First-principles data

| crystal | space group | system | method | remark | smallest-magnitude principal component of A(⁸⁹Y) [MHz] | intermediate-magnitude principal component of A(⁸⁹Y) [MHz] | ⁸⁹Y HFC principal value (largest in magnitude) [MHz] |
|---|---|---|---|---|---|---|---|
| cubic Y2O3 | Ia-3 | Sb on Y's site, charge -3, spin 1/2, on the Y site with 6 O at a mean 2.28 Å, about C2 symmetry, nucleus: Y with 6 O at 2.18 to 2.37 Å, 3.29 Å from the atom with the most spin, mean of 2 alike | HSE06 | this charge is never the stable one; the isotropic part lacks core polarization | -4.90 | -5.20 | -7.21 |